Computed values

Within SOGGA, Li6PO5I (space group F-43m) is found to have a static dielectric constant of 8.